Simulation summary

With DFT (r2SCAN), we obtain for SnMg4Sb [P4/mmm] a volume-normalized absorption cross section of a small nanosphere in water (400–700 nm) of 6.6 μm²/μm³ and a volume-normalized absorption cross section of a small nanosphere in water (700–1350 nm) of 16 μm²/μm³.